orthorhombic IrNi3Ge2 in Pmc2_1 was studied in r2SCAN meta-GGA, where its formation energy from the elements equals -0.24 eV per atom.

orthorhombic Mo5Ta6Ti in Cmmm was studied in r2SCAN meta-GGA, where its formation energy from the elements equals -0.15 eV per atom.

Within r²SCAN0, rhombohedral Sc15Mg8BiO32 in R-3m (no spin) is found to have a formation energy from the elements of -3.48 eV per atom.

Er2C2Te in C2/m was studied in r²SCAN+rVV10, where its formation energy from the elements equals -0.94 eV per atom.

orthorhombic Pr2GeP in Cmcm was studied in HSE06 hybrid DFT, where its formation energy from the elements equals -1.35 eV per atom.

Zr4AlSnC2 in P-6m2 was studied in r2SCAN meta-GGA, where its formation energy from the elements equals -0.82 eV per atom.

Within r²SCAN+rVV10, rhombohedral Pb4Sb3 in R-3m is found to have a formation energy from the elements of -0.03 eV per atom.

monoclinic MoY2O6 in C2/c was studied in HSE06 hybrid DFT, where its formation energy from the elements equals -3.02 eV per atom.

trigonal IrPrI in P-3m1 was studied in r²SCAN+D4, where its formation energy from the elements equals -1.20 eV per atom.

monoclinic ZnCu2SiSe2S2 in C2 was studied in r²SCAN+rVV10, where its formation energy from the elements equals -0.57 eV per atom.

Within r²SCAN+rVV10, monoclinic Hg2Ge2As3P in C2 is found to have a formation energy from the elements of 0.01 eV per atom.

orthorhombic NbK3S4 in Pnma was studied in r²SCAN+rVV10, where its formation energy from the elements equals -1.45 eV per atom.